First-principles data

Q: What does DFT (r2SCAN) give for CdS(0001̄) with an Yb overlayer?
A: The interfacial energy is -5.04 J m-2.

Q: What does DFT (r2SCAN) give for CdZnTe₂(001) with a PdIn overlayer?
A: The interfacial energy is 0.716 J m-2.

Task: estimate the DFT (r2SCAN) result for BAs(001) with a Be overlayer.
Answer: interfacial energy 1.72 J m-2

Task: estimate the DFT (r2SCAN) result for CdTe(001) with a Zr overlayer.
Answer: interfacial energy -0.314 J m-2